Simulation summary

| Compound | Case | Theory | Remark | Result |
|---|---|---|---|---|
| gaseous SbH2(SiMe3)⁻ | doublet, anion of: dihydrido(trimethylsilyl)antimony | ωB97X-D3(BJ) | the ion is at best metastable | zero-point energy 3.261 eV |
| cation-deficient wurtzite ZnO with 4.17% of cation sites vacant to compensate Ge on 4.17% of cation sites | stress-free, one quasi-random Zn44Ge2O48 cell | LDA | not checked against measurements | longitudinal sound speed along c at open circuit 6.19 km/s |
| non-crystalline InGaZnO4 | O atom (of those within 4 Å) whose 1s level changes most at an O vacancy (charge 0) | r²SCAN | such values missed their lab check; a learned potential made the glass; some sites may ionize in a larger cell; some sites include a lasting rearrangement of the glass | size of the quadrupole coupling C_Q of ¹⁷O (mean over 64 sites) 3.59 MHz; size of the quadrupole coupling C_Q of ¹⁷O (lowest of 64 sites) 0.99 MHz; size of the quadrupole coupling C_Q of ¹⁷O (highest of 64 sites) 6.41 MHz; scatter (1σ) of the size of the quadrupole coupling C_Q of ¹⁷O (over 64 sites) 1.26 MHz; size of the quadrupole coupling C_Q of ¹⁷O (mean over the 3 sites where it's bonded to 2 Ga and 1 Zn) 5.30 MHz; size of the quadrupole coupling C_Q of ¹⁷O (mean over the 6 sites where it's bonded to 1 Ga and 2 Zn) 3.93 MHz |
| SiH3N(CH3)2 adsorbed on Mo(110) | - | r2SCAN+rVV10//rev-vdW-DF2 | the same calculation in rev-vdW-DF2 missed its lab check on binding energies; some starts fell apart, so it may be short-lived | harmonic free energy of adsorption at 10 Pa (200 °C) -1.92 eV; harmonic free energy of adsorption at 10 Pa (300 °C) -1.62 eV; harmonic free energy of adsorption at 10 Pa (400 °C) -1.32 eV |